Calculated properties

When a loss peak (mostly the O-H stretch of hydrogen-bonded OH bonded to Si) in the infrared difference spectrum (after less before, reacting groups only, field normal to the surface, 20 cm-1 line width) of the step Hf-O-H* + SiH3(NiPr2) → Hf-O-SiH3* + HNiPr2 (earlier: HfCl4 binds at O-H and loses Cl as HCl, then H2O replaces the grafted group's Cl with OH, releasing HCl (three times)) on low-cristobalite SiO₂(101) (single-silanol coverage: 4.9 nm⁻²) (cell covering 1.6 square nanometres) is calculated with r²SCAN+rVV10 (remark: not checked against measurements; the product may have lower forms), the integrated IR intensity of a single line as high as the loss peak, per cell is 250 km/mol.
We ran r²SCAN+rVV10 on a loss peak (mostly the scissor of NH2 bonded to Si) in the infrared difference spectrum (after less before, reacting groups only, field normal to the surface, 20 cm-1 line width) of the step N-H* + MoF6 → N-MoF5* + HF on β-Si₃N₄(0001) surface terminated with 6.0 NH₂ and 6.0 NH per nm² (cell covering 1.5 square nanometres) (remark: not checked against measurements; the product may have lower forms) and found that its integrated IR intensity of a single line as high as the loss peak, per cell is 180 km/mol.
We ran r²SCAN+rVV10 on a loss peak (mostly the Ge-H stretch of GeH bonded to three Si) in the infrared difference spectrum (after less before, reacting groups only, field normal to the surface, 20 cm-1 line width) of the step BH3(g) + H* → BH2* + H2(g) (at a surface Ge atom next to Si) on hydrogen-terminated Si(001) 2×1 surface (cell covering 2.4 square nanometres) (remark: not checked against measurements; this method's intensities are noisy on Si and Ge, and weak ones by twofold or more; the product may have lower forms) and found that its integrated IR intensity of a single line as high as the loss peak, per cell is 26 km/mol.
We ran r²SCAN+rVV10 on a loss peak (mostly the Ge-H stretch of GeH bonded to three Ge) in the infrared difference spectrum (after less before, reacting groups only, field normal to the surface, 20 cm-1 line width) of the step O-H* + MoO2Cl2 → O-MoO2Cl* + HCl on Ge(100)-(2×1), with one OH and one H on each dimer, and every OH on the same side of the row (1.3 nm² cell) (remark: not checked against measurements; this method's intensities are noisy on Si and Ge, and weak ones by twofold or more; the product may have lower forms) and found that its integrated IR intensity of a single line as high as the loss peak, per cell is 23 km/mol.